1. Gd₃NbO₇ (No. 62): DFT (r2SCAN) B/G 1.80, longitudinal sound velocity 5.60 km s⁻¹, shear wave velocity 3.16 km s⁻¹, vm 3.52 km s⁻¹, T_Debye 438 K, κph,min 1.2 W m⁻¹ K⁻¹